Computed values

orthorhombic SnCa2Ba (Cmcm, #63); r2SCAN; electronic density of states near the Fermi level (within about 0.2 eV): 0.352 states/eV per atom